Calculated properties

According to r2SCAN+rVV10, a free-standing (101) slab of tetragonal (P42/nmc) Hf$_{0.5}$Zr$_{0.5}$O$_{2}$ with 5 cation layers (indexed on a 3.6 × 3.6 × 5.2 Å cell, Hf and Zr in alternate planes, at -3% biaxial strain, bare) (remark: not checked against measurements; the k-mesh can miss a band edge) has an electron affinity from the bulk CBM at the positive polar surface of 2.45 eV and a bulk-based EA of the negatively polarized surface of 3.01 eV.
According to r2SCAN+rVV10, an unsupported (001) nanosheet comprising 12 cationic layers of orthorhombic Pca21-HfO$_{2}$ (polar axis c, with 2 H2O taken up on each face and 1 × (H⁺ taken off on the positive face and H⁺ added on the negative face) per 26 Å² cell) (remark: not checked against measurements; sensitive to the arrangement of H; the k-mesh can miss a band edge) has an electron affinity from the bulk CBM at the positive polar surface of 1.34 eV and a bulk-based EA of the negatively polarized surface of 0.03 eV.
At the one-shot HSE06 on r2SCAN+rVV10 orbitals and geometries level, an unsupported (010) nanosheet comprising 6 cationic layers of orthorhombic Pca21-ZrO$_{2}$ (polar axis c, with 1 NH3 taken up on each face per 27 Å² cell) (remark: not checked against measurements; sensitive to the arrangement of H; the k-mesh can miss a band edge) shows an E$_{ea}$ relative to the bulk conduction-band edge (mean of both sides) of 0.80 eV.
At the r2SCAN+rVV10 level, a free-standing (101) film of 6 cation layers cut from anatase (I41/amd) TiO2 (2×1 cell, bare) (remark: not checked against measurements; the k-mesh can miss a band edge) shows an E$_{ea}$ relative to the bulk conduction-band edge (mean of both sides) of 5.20 eV.